GGA-PBE gives Nb$_2$AsP in Pc, no. 7 a ΔH$_{mix}$ relative to NbP (I41md) and NbAs (I41md) of 18.03 meV/atom.